DFT results

We ran MACE-MPA-0+D3(BJ) (machine-learned potential) on Sr2KTl3O4 [Cm] and found that its V/N is 21.1 Å^3/atom.